Calculated properties

Calculations on the reaction O-AlEt(OH)* + H2O → O-Al(OH)2* + C2H6 (co-reactant's ligand exchange; following O-H* + AlEt3 → O-AlEt2* + C2H6 and then O-AlEt2* + H2O → O-AlEt(OH)* + C2H6; the grafted Al is bonded to one O and one OH of the surface) on low-cristobalite SiO2(101) carrying 4.9 single (Q³) SiOH groups per 100 Å² (1.63 nm² cell) with transition-state theory on r2SCAN+rVV10 (remark: this method missed its lab check on barriers) yield a log10 of the pseudo-first-order rate constant (s⁻¹) for reaction of a free site with the gas at 1 Torr and 300 °C of 0.6, a log10 of the pseudo-first-order rate constant (s⁻¹) for reaction of a free site with the gas at 1 Torr and 400 °C of 0.8, a log10 surface reaction rate constant (s⁻¹, from the adsorbed state, 100 °C) of -3.2, a log10 surface reaction rate constant (s⁻¹, from the adsorbed state, 200 °C) of 0.2, a log10 surface reaction rate constant (s⁻¹, from the adsorbed state, 300 °C) of 2.3 and a log10 surface reaction rate constant (s⁻¹, from the adsorbed state, 400 °C) of 3.9.

With r²SCAN, we obtain for a Ga atom (bonded to 5 O; 3.29 Å from the defect) at an O vacancy with one H 3.3 Å away (charge -1; as H on metal; the missing O was bonded to 3 In and 1 Zn; the metals nearest to the vacant site are In at 1.7 Å, In at 2.1 Å, In at 2.5 Å, In at 2.7 Å and Zn at 3.7 Å) in amorphous oxide with a metal composition of In:Ga:Zn = 3:1:2 (remark: such values missed their lab check; a learned potential made the glass; it may ionize in a larger cell; metals trap two of the electrons, and in HSE06 such forms are almost never as stable as charge +1) a ⁷¹Ga QCC (C_Q) of 10.8 MHz and an electric field gradient asymmetry parameter of 0.68.

With r²SCAN, we obtain for Er on Si's site in 3C-SiC (F-43m) (neutral, 1 unpaired electron) a smallest eigenvalue of the on-site force-constant matrix of Er of 19.3 eV/Å², an on-site force constant of Er along the intermediate principal axis of 19.3 eV/Å² and an Er self-force constant along the stiffest principal axis of 23.7 eV/Å².

With HSE06 ΔSCF on r2SCAN+rVV10 geometries, we obtain for an F atom (in F4Mo; bonded to Mo, and to Ga of the surface; F-Mo 2.15 Å, F-surface Ga 1.87 Å) of reacted MoF6 (split into F4Mo (on Ga and O) and 2 × F (on Ga)) on bare β-Ga2O3(010) (coverage 0.73 per nm²) (remark: not checked against measurements; the surface is metastable, as it has a lower form; other products may be lower) a F 1s XPS chemical shift referenced to the F atom bonded to Mo in the free MoF6 molecule of -1.81 eV.